Calculated properties

At the DFT-r2SCAN level, RhCuLi2O4 in P2/m shows a Cu–O nearest-neighbor distance of 1.92 angstrom, a Li–O nearest-neighbor distance of 2.02 angstrom and a Rh–O nearest-neighbor distance of 2.02 angstrom.
According to DFT-r2SCAN, DyGdRb2O4 in P-3m1 has a Dy–O nearest-neighbor distance of 2.32 angstrom, a Gd–O nearest-neighbor distance of 2.34 angstrom and a Rb–O nearest-neighbor distance of 2.92 angstrom.
According to DFT-r2SCAN, Pt2PdCa5 in I4/mcm has a minimum Pt–Pt interatomic distance of 2.74 angstrom, a Ca–Pt nearest-neighbor distance of 2.94 angstrom and a Ca–Pd nearest-neighbor distance of 3.23 angstrom.
At the DFT-r2SCAN level, RuMn3Ti2 in P6_3/mmc shows a minimum Mn–Mn interatomic distance of 2.36 angstrom, a Mn–Ru nearest-neighbor distance of 2.51 angstrom and a Ti–Mn nearest-neighbor distance of 2.86 angstrom.